Computed values

At the transition-state theory on HSE06-D3(BJ)//r2SCAN+rVV10 with a CCSD(T) cluster correction level, the reaction N-H* + BCl3 → N-BCl2* + HCl (first ligand exchange) on Si(100)-2×1 slab with one NH2 on every dimer atom on one side of the row and one H on every dimer atom on the other (1.18 nm² supercell) (remark: r2SCAN+rVV10 missed its lab check on barriers; the products lie above the transition state) shows a decadic logarithm of the unimolecular rate constant (s⁻¹) for reaction of the adsorbed complex at 100 °C of 7.4, a decadic logarithm of the unimolecular rate constant (s⁻¹) for reaction of the adsorbed complex at 200 °C of 8.4, a decadic logarithm of the unimolecular rate constant (s⁻¹) for reaction of the adsorbed complex at 300 °C of 9.1 and a decadic logarithm of the unimolecular rate constant (s⁻¹) for reaction of the adsorbed complex at 400 °C of 9.6.